crystal  symmetry  system  functional  remark  result
MgO(111) bearing 13.1 bridging OH per nm²  -  band of the O-H stretch of weakly hydrogen-bonded OH bonded to three Mg (2 modes per cell) at the reacting site after the step O-H* + Hf(NMe2)4 → O-Hf(NMe2)3* + HNMe2, supercell cross-section 0.9 nm²  rev-vdW-DF2  not checked against measurements; the product may have lower forms  per-cell infrared absorption intensity for light polarized normal to the surface 43 km/mol
amorphous In-Ga-Zn oxide (In:Ga:Zn = 4:1:1)  -  In atom (with a share of the trapped electrons; neighbours O at 2.06, 2.18 and 2.20 Å; nearest metal In at 2.79 Å; 2.01 Å from the defect) at an O vacancy (charge 0; the missing O was bonded to 4 In; nearest metals In at 2.0 Å, In at 2.1 Å, In at 2.5 Å, In at 2.7 Å and Ga at 3.4 Å)  r2SCAN meta-GGA  not checked against measurements; a learned potential made the glass; with the core hole its sign may differ  In 1s binding energy shift without final-state effects, relative to the In average in the defect-free film 0.41 eV; In 1s binding energy shift in the initial-state approximation, relative to the same atom without the defect 0.35 eV
hydroxylated α-Al2O3 (0001) facet with bridge-bonded OH at a surface concentration of 15.3/nm²  -  O atom (in a molecule with no bond to the surface; bonded to H and C; accepting 2 H bonds from O, donating an H bond to O) of intact adsorbed BuOH, adsorbed at a surface density of 0.73 × 10¹⁴ per cm²  r2SCAN+rVV10  -  bond length d(O-H) 1.00 Å; bond length d(O-C) 1.42 Å; shortest HB length rHB (H to acceptor, accepted from O–H) 1.95 Å; d(H···O) of the donated H-bond 1.65 Å; vertical distance above the highest heavy atom of the adsorbate-free surface 2.3 Å
Ga dangling bond with three N back-bonds plus an added H atom near the interface between Si3N4 and the polar faces of GaN  -  Ga-face GaN(0001)/Si3N4, interface no. 1, 0.6 Å on the GaN side  HSE06 hybrid DFT  one site in one model; a lower structure may be missing; a form with H as a separate proton is probably lower; not checked against measurements  dissociation energy for release of a free H atom, defect charge q = 0 in both initial and final states 3.48 eV; H BE w.r.t. isolated atom (Fermi level at GaN VB maximum, positive = bound) 0.83 eV
4H-carborundum  P63mc  gallium–beryllium defect pair (GaSi–BeSi), 4H polytype, charge 0, spin 1/2, on the hexagonal site of Si and the hexagonal site of Si, about C1 symmetry, nucleus: Si with 4 C at 1.86 to 1.90 Å, 1.86 Å from the atom with the most spin  r2SCAN on HSE06 geometries  not fully relaxed; probably depends on the cell's size; the isotropic part lacks core polarization  A_iso(²⁹Si) 10.3 MHz; silicon-29 dipolar hyperfine coupling constant (A∥ − A_iso)/2 0.21 MHz
reaction HfI2* + H* → HfI* + HI* on the Hf/N-terminated HfN(100) surface  -  -  harmonic transition-state theory on optB88-vdW//rev-vdW-DF2  the same calculation in rev-vdW-DF2 missed its lab check on barriers; freeing the products takes more than this barrier; a reactant or product has no intact minimum  lg(kf/s⁻¹) at 200 °C, site-normalised, unit coverages -19.2; lg(kf/s⁻¹) at 300 °C, site-normalised, unit coverages -13.5; lg(kf/s⁻¹) at 400 °C, site-normalised, unit coverages -9.5
ordered GeSe0.75S0.25  P-1  tungsten atom occupying a germanium lattice site (WGe), chemically ordered alloy, 2i position bonded to 1 sulfur and 2 selenium atoms at 2.53 Å on average, referenced to the pure elemental phases  r2SCAN+rVV10 with HSE06 band edges  not checked against measurements  E_form (EF at midgap) 1.99 eV; favored charge state for the Fermi level at the gap center 0.00 e
ScAl  Pm-3m  free-standing [111] nanowire (d = 0.77 nm), longitudinal transport at 300 K, one 14-atom Al7Sc7 unit per period  RPBE on rescaled r2SCAN geometries  not checked against measurements; partly reconstructed from the ideal cut; very sensitive to the Fermi level  G_ball 1.83 G₀; ballistic conductance per unit cross-sectional area 0.302 ×10¹⁵ S/m²; ballistic conductance per unit area relative to bulk 0.790; relative conductivity σ/σ_bulk (constant-τ approximation, same τ for both) 0.473; majority-spin ballistic conductance fraction G_maj/(G_maj + G_min) 48 %